Simulation summary

compound; space group; system; method; result
Pt₂CuAl₆; I4/mmm, no. 139; +1.5% biaxial strain in the (001) plane, other dimensions held; MACE-MPA-0 (machine-learned potential); "E_strain 5.354 meV per atom; average in-plane stress (σ_xx + σ_yy)/2 (tensile > 0) 3.255 GPa"
ZrTi₇N₈; C2/m, no. 12; -0.5% biaxial strain in the (001) plane; GFN1-xTB (tight binding); "E_strain 0.348 meV per atom; average in-plane stress (σ_xx + σ_yy)/2 (tensile > 0) -2.046 GPa"
orthorhombic NaBF₄; -; +2% biaxial strain in the (001) plane; PET-OMat-S (machine-learned potential); "E_strain 1.451 meV per atom; average in-plane stress (σ_xx + σ_yy)/2 (tensile > 0) 0.863 GPa"
Ba₂ZrTiO₆; P4/mmm, no. 123; -1% uniaxial strain along [001]; r²SCAN; "E_strain 1.290 meV per atom; uniaxial normal stress (compression negative) -2.809 GPa"